Computed values

| compound | space group | case | functional | remark | result | experimental value |
|---|---|---|---|---|---|---|
| Co₂Ni₃Pt₃Al₄ | No. 6 | at 10 GPa | DFT-PBEsol | - | net magnetic moment 0.13 μB/atom | - |
| Nb₂C | No. 164 | +1% biaxial strain in the (11-20) plane | PBEsol+DMFT | - | largest lasting moment of a d shell in the paramagnet 0.051 μB; largest instantaneous moment of a d shell 1.683 μB; mass enhancement of the quasiparticles 1.080 | - |
| CSe2 | Pbcn | at 3 GPa | r2SCAN+D3(BJ) | - | enthalpy relative to the P42/mnm structure -19.14 meV/atom | - |
| Ag2Bi2O2SSe | P4mm | - | revM11 | - | calculated band gap 5.59 eV | - |
| ordered RuAs₁.₅P₀.₅ | No. 6 | +1.2% biaxial strain in the (001) plane | DFT-HSE06 | - | longest distance from As to its first shell of neighbours 2.519 Å; strain normal to the (001) plane -0.429 % | - |
| PtMo₂Se₄Te₂ | No. 156 | - | r2SCAN+rVV10 | - | formation energy -0.29 eV/atom | - |
| AgAl₃Bi₂Se₂ | No. 115 | at 2 GPa | MS-PBEl | - | volume 27.6 Å³/atom | - |
| tetragonal Y₂Ge₂O₇ | - | - | DSH | - | calculated smallest direct gap 7.531 eV | - |
| C₈H₆BrN | No. 2 | - | SOGGA11 | doubtful: it includes the strain energy of another functional's geometry | formation energy 0.06 eV/atom | - |
| HfZrSnO₆ | No. 107 | - | DFT-r2SCAN | - | mean electron effective mass 0.34 m_e | - |
| GeMnSe4 | C2/m | - | DFT-PBEsol | - | net magnetic moment 0.45 μB/atom | - |
| NaAu₃HfTe₄ | No. 215 | - | rMS-RPBEl | - | hole mass (harmonic mean over directions) 0.313 m_e | - |
| Cd₂HfZrN₄ | No. 10 | on the lattice of Mg2HfZrN4 | HISS+SOC | doubtful | hole mass (harmonic mean over directions) 0.535 m_e | - |
| GeS | No. 74 | at 3 GPa | HSE06+D3(BJ) | - | calculated band gap 0.78 eV | GeS (orthorhombic) at ambient pressure: band gap 1.6 eV (indirect) |
| AlFeO₃ | No. 167 | - | PBEsol+DMFT | - | largest lasting moment of a d shell in the paramagnet 4.706 μB; largest instantaneous moment of a d shell 4.733 μB | - |
| ZnBiAsO₅ | No. 2 | on the lattice of MnBiAsO5 | DFT-PBEsol | - | calculated band gap 3.05 eV | - |
| TiW₂Al₅ | No. 123 | +1% uniaxial strain along [110] | EAM (force field) | - | volume 17.1 Å³/atom | - |
| Sr2SnPbO6 | C2/m | - | DFT-PBEsol | doubtful | hole mass (harmonic mean over directions) 1.879 m_e | - |
| Pd₅Ag₄ | No. 12 | - | EAM (force field) | - | volume 15.6 Å³/atom | - |
| Rh3NiGa2 | P-3m1 | -1% uniaxial strain along [1-100] | DFT-r2SCAN | - | volume 13.1 Å³/atom | - |
| ScCu₅Au₄ | No. 12 | - | DFT-PBEsol | - | formation energy -0.20 eV/atom | - |
| La₂Co₂Ge | No. 166 | - | DFT-HSE06 | - | formation energy -0.10 eV/atom | - |
| rhombohedral S | No. 148 | - | HSE06+D3 | - | calculated smallest direct gap 3.511 eV; median energy of the optical transitions 8.602 eV | - |
| ScGa₂YN₄ | No. 25 | - | DFT-r2SCAN | - | hole mass (harmonic mean over directions) 2.128 m_e; median energy of the optical transitions 6.051 eV | - |
| PbO₂ | No. 225 | at 1.5 GPa | DFT-PBEsol | - | calculated band gap 0.00 eV | PbO2 (β, P42/mnm) at ambient pressure: optical gap 1.7 eV |
| In₂S₃ | No. 9 | -4.5% uniaxial strain along [010] | DFT-r2SCAN | - | mean electron effective mass 0.24 m_e | - |
| TaNi2Al5 | I4/mmm | at 6 GPa | HISS+SOC | - | volume 13.2 Å³/atom | - |
| Co₄Ga₃Ge | No. 123 | - | WC | doubtful: it includes the strain energy of another functional's geometry | formation energy -0.26 eV/atom | - |
| BaYFe₄P₄ | No. 123 | at 3 GPa | DFT-PBEsol | - | volume 15.0 Å³/atom | - |
| Fe₅Sn | No. 123 | - | DFT-HSE06 | - | formation energy 0.05 eV/atom | - |
| Sn2GeSSe5 | P3m1 | - | r2SCAN+rVV10 | - | lattice constant a 3.727 Å; lattice constant c 18.42 Å; density 5.523 g/cm³; mean distance to the nearest neighbour 2.639 Å | - |
| Ag₄WO₅ | No. 87 | +2% biaxial strain in the (001) plane | DFT-r2SCAN | - | strain normal to the (001) plane -0.742 % | - |